{"formula": "monoclinic Sb2AsS2", "sg": "C2/m", "case": "temperature: 300", "xc": "Boltzmann equation in the hybrid HSE06+D3", "mean phonon thermal conductivity at 300 K from Boltzmann transport with the HSE06 hybrid functional [W/(m K)]": 1.41, "lowest directional lattice thermal conductivity at 300 K from the Boltzmann transport equation with HSE06 [W/(m K)]": 0.72, "ratio of maximum to minimum directional lattice thermal conductivity at 300 K from the Boltzmann transport equation with HSE06": 3.70, "average fractional linewidth Γ/ω at T = 300 K from the HSE06 phonon BTE [%]": 6.20, "wave-like tunneling fraction of κL at 300 K from the Boltzmann transport equation with HSE06 [%]": 13.00}
{"formula": "monoclinic AlMoO3", "sg": "C2/c", "case": "temperature: 300", "xc": "Boltzmann equation in the hybrid HSE06", "remark": "without scattering by spins", "mean phonon thermal conductivity at 300 K from Boltzmann transport with the HSE06 hybrid functional [W/(m K)]": 17.50, "lowest directional lattice thermal conductivity at 300 K from the Boltzmann transport equation with HSE06 [W/(m K)]": 15.96, "ratio of maximum to minimum directional lattice thermal conductivity at 300 K from the Boltzmann transport equation with HSE06": 1.18}